Relaxed structures from a DFT study of N on O's site near the interface of amorphous Al2O3 on amorphous InGa3Zn2O8

They can include metastable forms and reference structures, such as a clean host or a free molecule. Learned potentials proposed many of the starting structures, and made any amorphous part.

A periodic cell (Al52Ga30In10NO157Zn20, charge +5), relaxed in HSE06:
270
Lattice="11 0 0 0 11 0 0 0 25.3497" pbc="T T T"
O 7.875 9.462 0.195
Ga 8.244 4.034 0.336
O 5.452 7.177 0.305
O 0.266 9.963 0.276
In 2.513 3.924 0.45
Zn 7.574 0.388 0.702
Zn 3.61 0.706 0.713
Ga 5.495 5.296 0.916
Ga 9.573 9.151 0.95
Ga 3.376 7.364 0.983
O 3.649 5.5 1.143
O 8.906 5.582 1.117
O 5.947 3.293 1.179
O 1.485 7.776 1.195
In 10.966 6.246 1.313
O 8.96 2.931 1.63
O 3.043 2.346 1.674
Zn 10.902 2.907 1.745
O 3.285 10.128 1.725
O 0.373 1.037 1.784
Zn 1.436 9.748 1.9
O 8.99 10.62 2.127
O 6.279 0.439 2.164
O 9.843 7.859 2.339
O 0.74 4.512 2.352
Ga 6.069 2.176 2.615
O 5.986 5.634 2.712
O 3.961 7.843 2.707
Zn 8.257 6.494 2.756
O 7.175 8.114 2.838
Ga 10.287 0.427 3.169
Zn 8.677 3.742 3.328
Ga 5.621 7.381 3.358
Ga 3.881 9.933 3.426
In 7.288 10.079 3.42
Ga 2.86 2.081 3.458
O 0.375 9.889 3.594
O 4.674 2.637 3.832
O 0.931 6.773 3.837
Zn 4.794 4.672 3.871
Ga 10.709 8.137 3.95
O 7.275 2.512 3.967
O 2.931 0.415 4.119
Ga 1.277 4.871 4.074
Zn 2.78 7.193 4.222
O 10 1.908 4.282
O 8.657 5.343 4.303
O 5.449 9.773 4.356
O 1.787 3.015 4.572
O 3.119 5.294 4.667
O 8.616 10.739 4.913
O 2.99 8.946 4.963
Zn 1.653 10.386 5.062
Ga 8.309 1.583 5.221
O 5.239 7.263 5.16
Ga 5.487 2.533 5.543
O 5.888 4.338 5.589
O 10.013 8.065 5.607
Zn 10.687 2.984 5.846
O 0.521 4.757 5.803
Ga 4.633 8.879 5.93
O 6.652 1.248 6.151
In 7.774 5.075 6.197
Zn 4.778 5.905 6.393
O 8.754 2.931 6.515
In 2.447 3.917 6.489
Zn 10.729 6.386 6.533
In 9.052 9.596 6.637
O 4.043 2.483 6.719
O 0.677 10.365 6.663
O 4.519 10.462 6.96
O 7.042 9.198 7.181
Ga 6.289 10.854 7.326
O 0.939 2.557 7.431
O 9.159 5.853 7.483
O 1.287 7.098 7.463
Zn 1.56 0.723 7.628
O 6.293 6.022 7.649
O 4.209 8.047 7.715
Ga 0.901 8.825 7.704
O 3.624 5.115 7.753
O 8.789 0.264 8.05
O 10.138 8.918 8.346
Ga 4.409 1.911 8.417
In 7.965 2.192 8.438
Zn 2.845 6.763 8.615
Ga 3.848 9.784 8.617
O 6.068 1.132 8.711
In 6.136 7.849 8.715
O 3.094 0.731 8.843
Ga 5.385 4.829 8.897
O 7.056 3.959 9.016
O 2.074 9.4 8.964
Zn 8.749 5.012 9.109
Ga 0.282 2.696 9.17
O 0.193 0.86 9.621
O 9.588 3.221 9.588
O 4.416 3.279 9.643
Ga 9.506 7.897 9.67
O 5.386 9.655 9.676
Ga 9.547 10.948 9.746
O 7.764 7.475 9.906
O 1.463 3.871 9.956
O 4.915 6.297 9.974
Zn 1.824 10.99 10.255
O 9.986 6.265 10.417
Zn 6.247 0.214 10.545
O 8.183 0.98 10.569
O 2.178 6.834 10.655
Ga 3.008 3.248 10.798
O 9.832 9.402 10.866
In 0.696 5.399 11.156
Zn 8.098 6.345 11.437
O 2.755 9.846 11.443
O 2.363 1.661 11.526
In 9.02 2.655 11.681
Ga 4.282 6.263 11.671
Ga 2.167 8.238 11.859
O 7.928 4.485 12.002
O 3.421 4.609 12.003
O 5.252 0.961 12.086
O 10.722 3.682 12.318
Zn 3.626 0.114 12.537
O 6.024 6.485 12.589
Ga 9.885 8.832 12.607
O 10.324 1.039 12.686
Ga 1.121 1.369 12.883
O 3.568 7.51 12.916
O 8.435 7.708 12.856
O 0.619 8.187 13
Al 6.784 4.954 13.195
O 1.012 5.63 13.26
O 7.875 1.81 13.377
Ga 6.056 1.917 13.376
Ga 6.753 8.102 13.546
O 5.629 3.682 13.575
O 2.067 0.07 13.784
Zn 3.702 3.987 13.773
Al 0.546 4.067 13.774
O 6.577 9.918 13.804
Ga 8.954 0.459 13.927
O 1.817 2.829 13.964
O 9.67 9.802 14.171
Al 0.786 6.966 14.317
O 7.417 5.676 14.694
Al 3.828 7.551 14.681
O 4.336 5.743 14.987
O 5.431 1.398 15.147
O 5.776 7.694 15.162
O 3.443 9.247 15.233
O 0.244 1.487 15.302
N 10.052 1.513 15.348
O 2.198 6.81 15.339
O 10.313 7.096 15.289
Al 6.294 10.801 15.285
Al 2.104 10.474 15.421
O 0.453 4.128 15.556
Al 5.939 5.851 15.746
Al 10.013 8.881 15.668
O 7.922 0.251 15.822
Al 8.632 6.434 15.821
Al 1.749 2.65 15.867
O 3.307 3.602 15.858
Al 3.004 5.421 16.108
O 8.381 8.266 16.091
O 0.604 9.637 16.129
O 9.537 2.288 16.199
O 2.44 1.06 16.311
Al 4.846 2.668 16.334
O 5.873 4.165 16.537
O 8.878 4.832 16.661
O 5.741 9.868 16.676
Al 6.74 8.331 16.795
Al 4.133 9.184 16.887
Al 10.464 4.088 17.032
O 6.956 6.476 17.092
Al 8.287 1.205 17.212
O 4.191 7.491 17.241
Al 7.39 4.076 17.48
O 2.834 10.017 17.632
O 7.043 2.284 17.739
O 1.072 2.967 17.67
O 2.758 5.348 17.826
O 4.393 1.861 17.884
Al 1.074 9.505 17.956
Al 2.811 0.755 18.134
O 1.427 7.74 18.219
O 0.053 5.329 18.331
O 9.399 0.65 18.399
O 10.367 9.012 18.445
O 0.927 0.327 18.494
O 9.666 3.244 18.451
Al 3.016 7.044 18.454
O 6.942 8.497 18.536
Al 10.802 1.829 18.731
Al 1.547 4.41 18.658
Al 7.31 6.766 18.918
Al 5.764 1.867 19.017
O 9.096 6.682 19.01
Al 10.796 7.307 18.987
O 7.516 4.787 19.087
Al 9.367 4.891 19.257
Al 9.563 10.201 19.462
O 4.662 9.21 19.722
Al 6.395 9.679 19.804
O 3.005 0.64 19.917
O 6.202 0.524 20.002
O 6.023 6.437 20.102
O 3.49 6.783 20.096
O 0.564 2.018 20.282
O 6.118 2.983 20.304
O 1.993 4.32 20.327
O 8.115 9.94 20.284
Al 1.193 0.215 20.431
O 1.86 9.473 20.397
Al 6.168 4.74 20.674
O 0.277 7.184 20.672
Al 3.55 10.1 20.797
O 10.515 10.596 20.831
O 9.889 4.685 20.866
Al 4.969 7.69 20.955
Al 3.036 5.524 21.194
Al 1.385 2.998 21.426
O 6.349 8.78 21.44
Al 6.784 1.723 21.541
O 4.469 4.572 21.525
Al 1.664 8.101 21.602
Al 0.154 5.743 21.783
O 3.525 8.539 21.949
O 8.384 2.471 22.02
Al 7.761 9.652 21.984
O 7.246 5.004 22.091
O 1.248 0.374 22.225
O 1.879 6.319 22.224
Al 8.88 4.315 22.288
O 4.069 0.012 22.382
O 2.783 2.474 22.357
O 0.548 4.025 22.538
O 7.058 0.182 22.617
Al 10.746 10.321 22.615
Al 4.269 3.311 22.728
O 5.1 6.779 22.767
O 9.226 9.148 22.785
O 5.73 2.375 22.854
O 9.808 6.01 22.928
O 0.814 8.858 23.039
Al 2.652 0.828 23.071
Al 6.541 5.975 23.411
Al 4.233 8.132 23.532
Al 5.471 10.968 23.482
Al 8.842 1.848 23.626
Al 9.314 7.548 23.611
O 10.148 0.663 23.872
O 7.587 7.293 23.944
O 9.328 3.667 24.022
O 5.481 9.295 24.081
Al 0.093 4.025 24.206
O 4.174 3.566 24.455
O 2.906 8.081 24.638
O 2.187 0.574 24.703
Al 5.791 2.618 24.789
O 6.65 4.755 24.753
Al 1.076 8.447 24.805
O 5.153 0.929 24.914
O 7.586 1.961 24.859
O 10.316 7.762 25.034
O 0.629 2.656 25.15
O 0.959 5.239 25.074
Al 6.636 8.342 25.051
Al 0.509 0.808 25.286

A periodic cell (Al52Ga30In10NO157Zn20, charge +5), relaxed in HSE06:
270
Lattice="11 0 0 0 11 0 0 0 25.3497" pbc="T T T"
O 7.936 9.413 0.205
Ga 8.325 3.917 0.284
O 5.542 7.129 0.347
O 0.349 9.938 0.289
In 2.582 3.886 0.4
Zn 7.622 0.36 0.651
Zn 3.709 0.687 0.714
Ga 5.571 5.243 0.904
Ga 9.646 9.113 0.935
Ga 3.464 7.309 0.983
O 3.721 5.445 1.137
O 8.955 5.495 1.064
O 5.978 3.248 1.191
O 1.565 7.732 1.199
In 0.01 6.2 1.257
O 3.113 2.336 1.672
O 9.013 2.859 1.65
Zn 10.954 2.919 1.709
O 3.362 10.12 1.74
O 0.452 1.047 1.781
Zn 1.524 9.69 1.901
O 6.337 0.395 2.114
O 9.057 10.571 2.135
O 9.894 7.785 2.304
O 0.766 4.515 2.369
Ga 6.078 2.109 2.617
O 6.037 5.56 2.719
Zn 8.308 6.397 2.714
O 4.032 7.812 2.707
O 7.248 8.043 2.874
Ga 10.368 0.406 3.126
Ga 5.681 7.305 3.344
Ga 2.87 2.04 3.44
Zn 8.674 3.613 3.352
Ga 3.944 9.928 3.446
In 7.338 10.032 3.364
O 0.41 9.832 3.574
Zn 4.818 4.576 3.835
O 4.695 2.543 3.864
O 1.011 6.773 3.9
Ga 10.737 8.081 3.918
O 7.256 2.374 4.033
O 2.925 0.385 4.118
Ga 1.323 4.877 4.081
Zn 2.861 7.197 4.239
O 9.992 1.804 4.301
O 8.653 5.24 4.285
O 5.521 9.854 4.365
O 1.813 2.989 4.566
O 3.178 5.271 4.664
O 3.11 8.946 4.978
Zn 1.691 10.292 5.047
O 8.534 10.656 4.999
O 5.331 7.27 5.153
Ga 8.313 1.488 5.286
O 9.926 7.926 5.52
Ga 5.497 2.442 5.594
O 5.872 4.261 5.583
Zn 10.701 2.929 5.795
O 0.533 4.702 5.799
Ga 4.808 8.934 5.937
In 7.719 5.07 6.157
Zn 4.718 5.872 6.291
O 6.706 1.292 6.439
O 8.815 2.859 6.53
In 2.424 3.813 6.497
Zn 10.659 6.289 6.518
In 8.867 9.349 6.558
O 0.658 10.332 6.612
O 4.048 2.421 6.783
O 4.598 10.499 7.032
O 6.881 9.085 7.114
O 0.846 2.462 7.442
O 1.169 7.082 7.443
Zn 1.587 0.68 7.53
O 9.068 5.803 7.493
O 6.207 5.969 7.597
O 4.144 8.041 7.646
O 3.563 5.084 7.69
Ga 0.795 8.814 7.673
Ga 6.36 10.795 7.651
O 9.991 8.869 8.242
In 7.816 2.204 8.325
O 8.394 0.13 8.363
Ga 4.378 1.834 8.5
Zn 2.79 6.766 8.473
Ga 3.775 9.747 8.568
In 6.022 7.755 8.678
O 3.006 0.684 8.845
Ga 5.245 4.784 8.826
O 2.001 9.346 8.923
O 6.005 1.111 9.003
O 6.921 3.926 8.987
Ga 0.07 2.502 9.149
Zn 8.568 4.999 9.175
Ga 9.476 7.707 9.536
O 10.974 0.695 9.642
O 4.255 3.274 9.648
O 5.333 9.583 9.621
O 9.383 3.033 9.697
O 4.798 6.261 9.892
O 7.696 7.501 9.857
Ga 9.384 10.702 9.91
O 1.232 3.684 9.956
O 9.956 6.087 10.17
Zn 1.684 10.946 10.207
O 2.132 6.789 10.498
Ga 2.828 3.168 10.765
O 10.058 9.084 10.768
Zn 6.171 10.964 10.752
In 0.684 5.415 10.962
O 8.139 0.005 11.306
O 2.614 9.822 11.4
O 2.281 1.581 11.524
Zn 7.373 6.692 11.523
Ga 4.118 6.155 11.589
Ga 2.068 8.187 11.696
In 9.092 3.122 11.837
O 7.861 4.735 11.924
O 3.036 4.609 11.955
O 5.173 0.697 12.294
O 10.71 4.368 12.507
O 5.74 6.181 12.469
Ga 9.859 8.592 12.504
O 10.242 1.458 12.593
Zn 3.469 10.986 12.619
O 3.445 7.511 12.759
O 0.544 7.713 12.794
Ga 1.028 1.347 12.881
O 8.169 7.915 12.908
Ga 8.664 0.396 13.12
Al 6.637 4.844 13.139
O 7.793 2.07 13.187
Ga 5.997 1.812 13.461
O 5.449 3.586 13.451
Zn 3.553 3.898 13.674
O 1.768 10.927 13.704
O 9.74 9.857 13.852
O 1.699 2.741 13.954
Al 0.512 4.028 13.963
Ga 7.175 8.835 14.165
O 7.071 10.654 14.262
Al 0.889 7.055 14.426
O 1.428 5.384 14.498
Al 3.882 7.759 14.459
O 7.334 5.647 14.631
O 4.244 5.95 14.878
O 5.776 7.881 14.994
O 3.584 9.529 14.974
O 10.273 7.289 15.106
O 5.501 1.655 15.306
N 9.256 0.819 15.356
O 2.309 7.406 15.378
Al 9.996 9.046 15.438
Al 2.042 10.505 15.366
O 0.04 3.504 15.583
Al 5.832 5.995 15.596
Al 8.605 6.615 15.565
O 3.208 3.719 15.697
O 10.303 1.168 15.771
Al 2.759 5.613 15.772
O 8.237 8.441 15.811
Al 1.702 2.697 15.911
Al 6.515 0.39 16.016
O 0.535 9.697 16.07
O 2.241 1.088 16.165
O 8.388 0.506 16.303
Al 4.745 2.943 16.338
O 5.774 4.369 16.523
O 9.05 5.316 16.636
Al 4.15 9.397 16.646
O 5.798 9.94 16.645
Al 9.783 3.764 16.703
O 8.166 3.013 16.752
O 6.928 6.527 17.002
Al 6.436 8.294 16.951
Al 7.387 4.598 17.222
O 4.486 7.785 17.243
O 2.82 10.152 17.395
O 2.757 5.562 17.547
O 6.57 1.118 17.816
O 4.201 2.127 17.782
O 1.443 2.906 17.775
Al 8.208 1.647 17.871
Al 1.1 9.598 17.873
Al 2.781 0.943 18.002
Al 3.182 7.165 18.319
O 1.597 7.935 18.268
O 9.999 3.361 18.393
Al 1.634 4.557 18.508
O 0.234 5.604 18.524
O 10.451 9.122 18.48
O 1.066 0.352 18.592
O 7.062 8.518 18.562
O 9.523 0.908 18.723
Al 0.063 1.943 18.741
O 7.693 4.84 18.953
Al 7.469 6.824 19.008
Al 10.952 7.396 19.037
O 9.206 6.819 19.136
Al 5.283 1.532 19.168
Al 9.604 5.036 19.17
Al 9.64 10.29 19.513
O 3.613 0.699 19.635
O 4.798 9.158 19.739
Al 6.495 9.688 19.861
O 3.639 6.772 19.954
O 6.167 2.885 20.113
O 6.145 6.397 20.093
O 2.133 4.339 20.194
O 6.118 0.441 20.341
O 8.182 10.034 20.315
O 0.732 1.984 20.351
O 2.067 9.671 20.495
Al 1.139 0.2 20.562
Al 6.258 4.649 20.564
O 0.376 7.353 20.749
O 10.002 4.699 20.819
Al 3.774 10.187 20.752
Al 5.082 7.667 20.928
O 10.564 10.513 20.941
Al 3.153 5.538 21.061
Al 1.547 3.092 21.36
O 4.566 4.547 21.441
Al 6.827 1.702 21.483
O 6.496 8.73 21.464
Al 1.813 8.168 21.619
Al 0.262 5.8 21.742
O 8.455 2.417 21.937
O 3.662 8.496 21.929
O 7.333 4.923 22.016
Al 7.869 9.66 22.019
O 2.023 6.326 22.13
Al 8.979 4.254 22.201
O 1.275 0.393 22.325
O 2.896 2.444 22.282
O 4.14 0.004 22.405
O 0.698 4.069 22.495
Al 4.357 3.316 22.674
Al 10.811 10.27 22.716
O 7.227 0.181 22.757
O 5.821 2.387 22.813
O 5.203 6.718 22.768
O 9.307 9.099 22.833
O 9.921 5.977 22.916
Al 2.725 0.835 23.09
O 0.945 8.86 23.082
Al 6.642 5.886 23.354
Al 4.324 8.069 23.515
Al 5.567 10.929 23.49
Al 8.842 1.753 23.553
Al 9.388 7.485 23.612
O 10.172 0.614 23.922
O 9.41 3.606 23.939
O 7.669 7.2 23.956
Al 0.161 4.014 24.138
O 5.56 9.247 24.081
O 4.226 3.536 24.409
O 3.005 8.026 24.642
O 2.274 0.591 24.732
O 6.693 4.661 24.714
Al 5.858 2.631 24.757
Al 1.177 8.409 24.819
O 5.246 0.924 24.896
O 7.663 1.997 24.864
O 1.029 5.209 25.048
O 10.402 7.73 25.028
Al 6.714 8.274 25.036
O 0.687 2.652 25.125
Al 0.578 0.8 25.284

A periodic cell (Al52Ga30In10NO157Zn20, charge +4, net moment 1 μB), relaxed in HSE06:
270
Lattice="11 0 0 0 11 0 0 0 25.3497" pbc="T T T"
O 7.931 9.398 0.209
Ga 8.332 3.905 0.269
O 0.346 9.929 0.284
In 2.579 3.887 0.387
O 5.553 7.134 0.381
Zn 7.609 0.347 0.633
Zn 3.701 0.684 0.706
Ga 5.574 5.239 0.905
Ga 9.646 9.101 0.928
Ga 3.474 7.312 0.978
O 3.721 5.445 1.126
O 8.957 5.483 1.059
O 5.966 3.238 1.195
In 0.011 6.191 1.237
O 1.568 7.725 1.187
O 9.014 2.849 1.645
O 3.108 2.336 1.664
Zn 10.954 2.918 1.693
O 3.363 10.111 1.729
O 0.445 1.043 1.771
Zn 1.523 9.684 1.893
O 6.34 0.382 2.107
O 9.06 10.559 2.133
O 9.901 7.771 2.294
O 0.771 4.513 2.357
Ga 6.08 2.094 2.616
O 6.036 5.552 2.723
Zn 8.316 6.372 2.721
O 4.034 7.814 2.709
O 7.267 8.025 2.913
Ga 10.368 0.4 3.121
Ga 5.684 7.298 3.343
Ga 2.874 2.038 3.433
Zn 8.683 3.571 3.362
Ga 3.943 9.915 3.438
In 7.345 10.024 3.362
O 0.415 9.825 3.57
Zn 4.83 4.556 3.84
O 4.699 2.526 3.867
O 1.035 6.771 3.892
Ga 10.75 8.068 3.905
O 7.254 2.336 4.042
O 2.919 0.377 4.096
Ga 1.331 4.875 4.071
O 9.988 1.795 4.301
O 8.653 5.204 4.284
Zn 2.88 7.196 4.263
O 5.523 9.862 4.357
O 1.814 2.985 4.557
O 3.188 5.259 4.657
O 3.117 8.954 4.985
Zn 1.694 10.299 5.05
O 8.548 10.636 5
O 5.31 7.279 5.15
Ga 8.312 1.461 5.308
O 9.92 7.887 5.494
Ga 5.513 2.415 5.6
O 5.885 4.24 5.583
Zn 10.702 2.929 5.797
O 0.54 4.698 5.789
Ga 4.824 8.958 5.942
In 7.734 5.038 6.17
Zn 4.729 5.862 6.277
O 6.718 1.274 6.471
O 8.825 2.839 6.537
In 2.429 3.807 6.491
Zn 10.674 6.282 6.536
In 8.863 9.303 6.54
O 0.653 10.326 6.607
O 4.052 2.421 6.775
O 4.615 10.518 7.04
O 6.881 9.079 7.103
O 1.214 7.08 7.412
O 0.846 2.471 7.454
O 9.091 5.754 7.497
Zn 1.542 0.669 7.572
O 6.211 5.973 7.58
O 3.57 5.086 7.674
O 4.15 8.063 7.659
Ga 0.809 8.803 7.667
Ga 6.366 10.767 7.75
O 10.003 8.805 8.193
In 7.813 2.21 8.339
O 8.373 0.125 8.433
Ga 4.375 1.843 8.495
Zn 2.811 6.765 8.488
Ga 3.776 9.767 8.568
In 6.029 7.753 8.665
O 3.004 0.694 8.849
Ga 5.243 4.791 8.819
O 1.998 9.368 8.919
O 6.002 1.156 9.034
O 6.922 3.947 8.973
Ga 0.068 2.53 9.164
Zn 8.571 5.02 9.213
Ga 9.483 7.732 9.549
O 10.982 0.714 9.645
O 4.24 3.29 9.634
O 5.409 9.648 9.558
O 9.377 3.039 9.711
O 7.703 7.461 9.831
O 4.771 6.281 9.865
O 1.224 3.707 9.977
Ga 9.365 10.777 9.999
O 9.983 6.116 10.183
Zn 1.695 10.967 10.234
O 2.136 6.807 10.524
Zn 6.201 0.013 10.795
Ga 2.827 3.173 10.77
O 10.041 9.123 10.755
In 0.689 5.43 11.02
O 8.144 0.07 11.387
O 2.68 9.829 11.375
O 2.277 1.592 11.534
Zn 7.378 6.699 11.525
Ga 4.106 6.174 11.578
Ga 2.081 8.216 11.721
In 9.097 3.116 11.866
O 3.049 4.614 11.943
O 7.858 4.731 11.89
O 5.177 0.72 12.321
O 5.736 6.164 12.432
O 10.69 4.387 12.549
Ga 9.852 8.623 12.498
O 10.248 1.451 12.585
Zn 3.477 10.995 12.647
O 3.463 7.534 12.767
O 0.546 7.768 12.803
Ga 1.025 1.366 12.905
O 8.157 7.946 12.861
Al 6.647 4.844 13.126
O 7.81 2.115 13.249
Ga 8.707 0.442 13.276
Ga 6.016 1.817 13.503
O 5.46 3.59 13.461
Zn 3.579 3.974 13.682
O 1.769 10.923 13.693
O 9.742 9.848 13.853
O 1.632 2.749 13.979
Al 0.538 4.113 14.003
Ga 7.192 8.832 14.165
O 1.548 5.469 14.317
O 7.086 10.659 14.272
Al 0.894 7.102 14.44
Al 3.892 7.768 14.476
O 7.339 5.668 14.597
O 4.253 5.954 14.868
O 5.782 7.874 14.974
O 3.579 9.534 14.975
O 10.281 7.298 15.153
O 5.536 1.652 15.341
N 9.283 0.855 15.44
O 2.312 7.42 15.416
Al 2.043 10.521 15.371
Al 9.97 9.095 15.466
Al 5.851 5.996 15.583
Al 8.621 6.56 15.627
O 3.212 3.721 15.672
O 0.214 3.827 15.708
Al 2.756 5.615 15.746
O 8.229 8.424 15.808
Al 1.682 2.718 15.912
Al 6.548 0.361 16.038
O 10.121 1.679 15.975
O 2.255 1.11 16.137
O 0.534 9.723 16.067
Al 4.748 2.953 16.332
O 8.387 0.39 16.388
O 5.762 4.393 16.518
Al 9.724 3.487 16.58
O 9.011 5.133 16.57
O 5.791 9.909 16.605
Al 4.14 9.399 16.659
O 8.018 2.923 16.878
Al 6.463 8.296 16.927
O 6.974 6.527 16.985
Al 7.378 4.533 17.248
O 4.48 7.774 17.228
O 2.814 10.183 17.388
O 2.747 5.541 17.521
O 4.222 2.15 17.785
O 1.516 2.824 17.813
O 6.524 0.962 17.901
Al 8.161 1.497 17.873
Al 1.098 9.611 17.861
Al 2.743 1.018 17.99
O 10.057 3.367 18.324
Al 3.168 7.144 18.285
O 1.601 7.949 18.261
Al 1.627 4.519 18.478
O 10.446 9.122 18.467
O 1.042 0.34 18.594
O 0.28 5.617 18.557
O 7.053 8.516 18.557
Al 0.033 1.926 18.726
O 9.498 0.907 18.797
O 7.669 4.842 18.971
Al 7.47 6.812 18.977
O 9.213 6.797 19.017
Al 10.956 7.392 19.012
Al 9.632 5.005 19.075
Al 5.264 1.514 19.177
Al 9.637 10.273 19.518
O 3.581 0.724 19.633
O 4.785 9.171 19.72
Al 6.482 9.701 19.845
O 3.642 6.763 19.922
O 6.16 2.874 20.114
O 6.152 6.411 20.092
O 2.146 4.31 20.169
O 0.705 1.974 20.347
O 8.166 10.038 20.314
O 6.064 0.43 20.405
Al 6.281 4.651 20.53
O 2.068 9.678 20.502
Al 1.123 0.198 20.554
O 0.338 7.382 20.74
Al 3.772 10.21 20.734
O 9.973 4.717 20.767
Al 5.07 7.674 20.893
O 10.562 10.481 20.946
Al 3.151 5.524 21.022
Al 1.54 3.083 21.336
O 4.57 4.55 21.428
Al 6.813 1.713 21.476
O 6.473 8.74 21.461
Al 1.801 8.166 21.597
Al 0.237 5.8 21.687
O 8.448 2.409 21.927
O 3.656 8.474 21.91
O 7.331 4.91 22.008
Al 7.854 9.659 22.014
O 2.002 6.314 22.076
Al 8.983 4.244 22.166
O 1.256 0.396 22.325
O 2.886 2.448 22.282
O 4.121 10.993 22.414
O 0.666 4.059 22.458
Al 4.353 3.321 22.66
Al 10.804 10.258 22.713
O 7.242 0.183 22.782
O 5.812 2.382 22.817
O 5.204 6.706 22.79
O 9.292 9.09 22.83
O 9.918 5.969 22.893
Al 2.709 0.836 23.084
O 0.944 8.853 23.077
Al 6.643 5.869 23.343
Al 8.817 1.73 23.538
Al 4.322 8.068 23.492
Al 5.561 10.928 23.482
Al 9.386 7.473 23.597
O 10.157 0.602 23.923
O 9.401 3.6 23.925
O 7.67 7.183 23.955
Al 0.153 4.008 24.109
O 5.558 9.242 24.076
O 4.219 3.533 24.401
O 3.011 8.023 24.633
O 2.264 0.59 24.728
O 6.688 4.653 24.717
Al 5.85 2.63 24.755
Al 1.181 8.402 24.809
O 5.246 0.917 24.897
O 7.657 1.997 24.865
O 1.026 5.2 25.025
O 10.401 7.72 25.016
Al 6.711 8.263 25.023
O 0.678 2.65 25.11
Al 0.566 0.796 25.273
